First-principles data

AlN(0001), with three F for every four top Al atoms, surface Al atom (bonded to H and 3 N; 1.9 Å below the adsorbate-free surface's top heavy atom) beside intact adsorbed SiH4, coverage 1.00 per nm² by r²SCAN+rVV10 (remark: the slab has an unscreened polarization field; a bond of the surface opens) -> Al–H bond length 1.75 angstrom, minimum bond distance r_min(Al–N) 1.85 angstrom, length of the longest aluminum–nitrogen bond 1.88 angstrom